First-principles data

Calculations on Hf₂OCl₅ (I4/mmm) (+2% biaxial strain in the (001) plane) with PBEsol yield a cell volume per atom of 28 Å3/atom.
With PBEsol, we obtain for rock-salt CoO (Fm-3m) (remark: not the ground state; doubtful) a net magnetic moment μ of 1.3 μB per atom.
Calculations on ZnAl₂Te₄ (P4̄2m) with SCAN0 yield a cell volume per atom of 30 Å3/atom.
With PET-OMAD-S+D3(BJ) (machine-learned potential), we obtain for C₆H₈N₁₀O₁₀ (P1̄) (+1% biaxial strain in the (001) plane) an E(ε) − E(0) of 0.253 meV per atom and a mean biaxial stress (tension positive) of 0.352 GPa.